rutile (titanium dioxide), interstitial H neighboring interstitial H (H_i–H_i), charge 0, spin 1, about C1 symmetry, nucleus: Ti with 6 O at 1.98 to 2.04 Å, with the most spin by DD-PBE0 on HSE06 geometries (remark: not checked against measurements) → quadrupole coupling constant eQV_zz/h for titanium-47 27.6 MHz